DFT results

PBEsol gives an isolated sheet of Hf1 O2 a calculated electronic band gap of 4.84 eV.
SevenNet-0 (machine-learned potential) predicts that Fe4B3 (C2/c) (remark: without LO-TO splitting) has a top zone-centre optical mode of 752 cm⁻¹.
RPBE predicts that Cu1 Ga1 S1 Se1 (Cc) ((100) biaxial strain, ε = +2.4%) has a strain energy E_s of 8.659 meV/atom and an average in-plane stress (tensile positive) of 2.470 GPa.
SevenNet-0 (machine-learned potential) predicts that Cu2 Ir1 Ni1 (Cm) has a G_VRH of 53.40 GPa, a Young's modulus (Voigt–Reuss–Hill average) of 146.4 GPa, a Poisson's ratio (Voigt–Reuss–Hill average) of 0.371, a polycrystalline longitudinal sound velocity of 4.528 km/s, a polycrystalline transverse sound velocity of 2.051 km/s and a Debye temperature from elastic constants of 297.8 K.
optB88-vdW predicts that Hf3Ti2NbN6 (Amm2) has a D(E) averaged from about 0.4 eV below to about 0.4 eV above E_F of 0.384 states/eV per atom.
GFN1-xTB (tight binding) predicts that GaB5N4P2 (Cm) (remark: doubtful: the gap is so narrow that the bands may be crossed or inverted) has a calculated E_g^dir of 0.345 eV.
SevenNet-l3i5 (machine-learned potential) gives O1 P2 Si2 (Cmc21) a bulk elastic modulus of 29 GPa.
PBEsol gives Al1 Ge1 In1 La2 Si1 (Imm2) (-1.5% strain applied along the [100] axis) a D(E) averaged from about 0.2 eV below to about 0.2 eV above E_F of 0.290 states/eV per atom, a strain energy E_s of 1.410 meV/atom and a uniaxial stress (tension positive) of -1.133 GPa.
HSE06@PBE predicts that SnGeSi2O8 (Pm) has a calculated E_g^dir of 4.204 eV.
PBE predicts that a sheet of CrTe2 (-0.8% uniaxial strain along a shortest lattice vector) has a magnetic moment of 0.80 μ_B/atom.
LDA gives Mo3VS7Se (P3m1) (-1% biaxial strain in the (0001) plane) (remark: doubtful) a strain energy E_s of 3.095 meV/atom and an average in-plane stress (tensile positive) of -2.888 GPa.
Stillinger-Weber (force field) gives CdZnSSe (P3m1) a cell volume per atom of 23.6 Å^3/atom.
PBEsol predicts that Mg1 S4 Zn3 (Cm) has a ΔH_f of -0.96 eV/atom.
r²SCAN gives Ge1 Si1 (P3m1) (+1% strain applied along the [0001] axis) a cell volume per atom of 21.6 Å^3/atom.
HSE06@PBE gives Mo1 Se4 Te4 W3 (Cm) ((100) biaxial strain, ε = -0.8%) a calculated electronic band gap of 1.09 eV.
WC gives Cd2 S3 Se2 Zn3 (R3m) a cell volume per atom of 23.1 Å^3/atom.
PET-OMat-S (machine-learned potential) gives cubic Mn3Ga (Fm-3m) (remark: not the ground state) a cell volume per atom of 12.1 Å^3/atom.
SCAN predicts that Al1 O3 Y1 (R32) (-3% strain along [0001], no Poisson relaxation) has an electron effective mass of 0.56 m0.
PBE predicts that AlB2-type TaB2 (P6/mmm) has an a of 3.100 Å, a lattice constant c of 3.327 Å, a ρ_calc of 12.15 g/cm3 and an average nearest-neighbor distance of 2.008 Å. Experiment gives it a = 3.1, c = 3.3 Å (hexagonal) and a density of 12.54 g/cm³ (hexagonal, theoretical density).
EAM (force field) predicts that B2 AuMg (+3.6% strain along [001], no Poisson relaxation) has a strain energy E_s of 6.161 meV/atom and a uniaxial stress (tension positive) of 2.762 GPa.
PBEsol gives Al3 As2 P1 (P3m1) ((0001) in-plane biaxial strain of +2.4%, no out-of-plane cell relaxation) a min. optical phonon freq. at Γ (imag. as negative) of 68.29 cm⁻¹ and a mean high-frequency relative permittivity of 9.374.
PBEsol gives Cd2 Zr1 (I4/mmm) ((001) biaxial strain, ε = -1.5%) a cell volume per atom of 20.2 Å^3/atom.
r²SCAN predicts that CsW3Cl9 (P-3) (+1.6% biaxial strain in the (0001) plane) has a cell volume per atom of 27.2 Å^3/atom.
LDA predicts that B2 NiMn (Pm-3m) (+1.5% shear strain between [001] and [110]) has a calculated electronic band gap of 0.00 eV. In the lab, unstrained NiMn (L1_0, P4/mmm) shows a band gap of 0 eV (a metal, no gap).
SCAN gives B2 AuCd (Pm-3m) a D(E) averaged from about 0.2 eV below to about 0.2 eV above E_F of 0.239 states/eV per atom and a Fermi velocity averaged over the Fermi surface of 15.70 10⁵ m/s.
PBEsol predicts that rutile GeO2 has a direction-averaged hole mass m_h (harmonic mean) of 1.278 m0.
HSE06@PBE predicts that GaAlN2 (P3m1) (-1% biaxial strain in the (0001) plane) has a calculated E_g^dir of 4.258 eV.
PW91 predicts that Cu1 Li1 Na2 Se2 (P-6m2) ((0001) in-plane biaxial strain of +1%, no out-of-plane cell relaxation) has a calculated electronic band gap of 0.41 eV.
LDA predicts that Hf2 O8 Ti1 W1 (Cmm2) (remark: doubtful: it includes the strain energy of another functional's geometry) has a ΔH_f of -3.27 eV/atom.
HSE06 predicts that Cd4 Hg2 Se3 Te3 (P3m1) has a calculated E_g^dir of 0.190 eV.
PBE+rVV10L predicts that Mn2As (P4/nmm) (spins alternating (110) planes) has a magnetic moment of 0.43 μ_B/atom.
r2SCAN+rVV10 gives Ni1 P1 Se3 (R3) ((0001) biaxial strain, ε = +1.5%) a perpendicular strain ε_⊥ along the (0001) normal of -0.935 %.